crystal  symmetry  system  theory  remark  result  experiment
Zn6SnO8  Fm-3m  -  SevenNet-l3i5 (machine-learned potential)  without LO-TO splitting  maximum zone-center phonon frequency (no LO-TO splitting) 543 cm⁻¹  -
La2YAlO6  R-3  -  PBEsol  -  V/N 13.0 Å³ per atom  -
In2S3  R-3c  -  HSE06@PBE  -  calculated minimum direct energy gap 1.296 eV  In2S3 (β, I41/amd): smallest direct gap = 2.03 eV (300 K, optical)
PbHgS2  R-3m  -  PET-MAD-S 1.6 (machine-learned potential)  -  lowest zone-centre optic mode frequency (negative when imaginary) 51.59 cm⁻¹  -
Sn4S2SeTe  I-4m2  -  PBE  -  heat of formation -0.34 eV/atom  -
Zr3N  R-3c  -0.75% biaxial strain in the (0001) plane  PBEsol  -  calculated bandgap 0.00 eV  -
NiCu2Zn  P4/mmm  -1.5% uniaxial strain along [001]  PBE  -  mean transverse strain ε_trans 0.575 %  -
NaLiClBr  R3m  at 1.5 GPa  MACE-MPA-0 (machine-learned potential)  -  V/N 20.9 Å³ per atom  -
L12 Au3Ag  Pm-3m  -  PBEsol  -  G_H 30.33 GPa; Hill-averaged Young's modulus 85.61 GPa; C11 184.3 GPa; C12 149.0 GPa; C44 43.59 GPa; Poisson's ratio ν_H in the Hill approximation 0.411  -
V2WNb  Fm-3m  -  PBEsol  without LO-TO splitting  maximum zone-center phonon frequency (no LO-TO splitting) 272 cm⁻¹  -
AlCo6InN2  P4/mmm  -  PET-OMat-S (machine-learned potential)  -  lowest zone-centre optic mode frequency (negative when imaginary) 62.07 cm⁻¹  -
HfSi2  Fm-3m  -  PBEsol  -  heat of formation 0.20 eV/atom  -
AsFeO3  R3m  -  SevenNet-0 (machine-learned potential)  -  V/N 13.9 Å³ per atom  -
In4AlGaAs2Sb4  Cm  +1% biaxial strain in the (010) plane  PBEsol  -  V/N 30.8 Å³ per atom  -
Au2In3Sn  R3m  +0.5% uniaxial strain along [1-100]  PBEsol  -  mean transverse strain ε_trans -0.188 %  -
B2 CoFe  -  -2% biaxial strain in the (001) plane  r2SCAN+rVV10  -  DOS within ~0.2 eV of E_F 0.355 states/eV per atom; Fermi velocity averaged over the Fermi surface 6.614 10⁵ m/s; spin polarisation in the vicinity of the Fermi level -24.29 %; maximum site-projected spin moment 3.014 μ_B  unstrained CoFe (Pm-3m): ordered moment = 2.8 μB (for Fe, ordered alloy, approximate, neutron diffraction and magnetization)
BAlSb2  R3m  +1% biaxial strain in the (0001) plane  PBE  -  energy difference ΔE with respect to the unstrained lattice 1.951 meV per atom; mean biaxial stress (tension positive) 1.259 GPa  -
SrAl2HfO6  P4/mmm  -  r²SCAN  -  heat of formation -3.26 eV/atom  -
NbWMoSi6  Fmm2  -  PBEsol  -  V/N 13.7 Å³ per atom  -
W2VSi3  Cm  -  PET-OMAD-S (machine-learned potential)  -  heat of formation -0.31 eV/atom  -
HfZrS2Se2  Cm  +1.5% uniaxial strain along [001]  PET-MAD-S 1.6+D3(BJ) (machine-learned potential)  -  energy difference ΔE with respect to the unstrained lattice 1.917 meV per atom; uniaxial stress (+ tensile, − compressive) 1.733 GPa  -
CsInTi2O6  P4/mmm  -  SevenNet-l3i5 (machine-learned potential)  -  heat of formation -2.16 eV/atom  -
CuBiAsCl  P3m1  -  PBE+D3(BJ)  -  conduction-band effective mass 0.42 m0  -
Al2NAs  P-4m2  -  PBE  -  ρ_calc 3.717 g/cm³; avg. NN distance r_NN 2.099 Å; unit-cell edge length a 3.537 Å; c 5.102 Å; average of the 2 shortest interatomic distances from the Al site 1.999 Å  -